{"compound": "TaNb3Co8", "space_group": "R3m", "system": "+2% biaxial strain in the (0001) plane", "method": "GGA-PBEsol", "density of electronic states g(E) within roughly 0.4 eV on either side of the Fermi level [states/eV per atom]": 1.594, "spin polarization near the Fermi level [%]": -9.64, "largest atomic spin magnetic moment [μB]": 0.525}